Computed values

barium copper iron oxide (Ba2CuFeO5) (space group Pmmm, No. 47), pair: Cu Fe; a learned potential; lowest two-atom swap energy from a machine-learned potential (MLIP-relaxed cells, no DFT relaxation): 1.02 eV; ΔE of the lowest-energy other atomic arrangement vs. the reference crystal by machine-learning force field (minimal cells, or any cell if clearly more stable than the reference, MLFF-relaxed and not DFT-relaxed): 51 meV/atom